First-principles data

Formula & Space group & Case & Theory & Remark & Result \\
\hline
cubic yttrium oxide & Ia-3, No. 206 & Zr$_\text{Y}$-O$_\text{i}$ associate, q = -1, point group C1 & PBEsol at r2SCAN's lattice & - & O-Zr bond distance at the defect site 2.060 Å \\
(-111)-oriented monoclinic ZrO$_2$ after surface hydroxylation (4.5 × 10¹⁴ OH/cm² in bridging sites) & - & surface O atom (bonded to Zr, and to S of the adsorbate; accepting an H bond from Cl; 0.4 Å above the adsorbate-free surface's top heavy atom) beside reacted SOCl2 (split into OS (on O and Zr), HCl (with H from the slab, on Zr) and Cl (on Zr)), surface concentration Γ = 0.75 nm⁻² & r2SCAN+rVV10 & other products may be lower & O–Zr bond length 2.24 Å; O–S bond length to the adsorbate 1.56 Å; H···A contact length of the accepted hydrogen bond (D = Cl) 1.54 Å \\